{"compound": "orthorhombic TiMnAgS4", "space_group": "Imma", "system": "+1.5% biaxial strain parallel to (001)", "method": "r2SCAN meta-GGA", "V/N [Å³ per atom]": 20}
{"compound": "tetragonal CoVGe2", "space_group": "P4/nmm", "system": "-0.5% biaxial strain parallel to (001)", "method": "HSE06 hybrid DFT", "V/N [Å³ per atom]": 13}